DFT results

r²SCAN gives Sc4IrPd2Sn (R-3m) a width of the photon-energy range with hyperbolic dispersion of 0.00 eV and an avg. Im ε_inter for λ from 800 to 2500 nm of 39.
r2SCAN+rVV10 predicts that AgZn2InTe4 (I-42m) has a Pugh ratio (K/G) of 2.63, a longitudinal wave velocity of 3.53 km/s, a shear wave velocity of 1.78 km/s, a vm of 1.99 km/s, a Debye characteristic temperature of 189 K and an amorphous limit of the lattice thermal conductivity of 0.40 W/(m·K).
r²SCAN gives La5Zn2Sb (I4/mcm) a plasma frequency of 2.02 eV, a root-mean-square Fermi velocity of 2.50 ×10⁵ m/s, a ρ·λ of 32.7 ×10⁻¹⁶ Ω m², a lowest free-carrier plasma energy of 1.79 eV, a maximum Drude plasma frequency of 2.42 eV and a ρλ along the most favorable axis of 25.3 ×10⁻¹⁶ Ω m².
r²SCAN predicts that Pm2NpN4 (Pbam) has a Np spin moment magnitude (with SOC, without 4f moments) of 0.96 Bohr magnetons.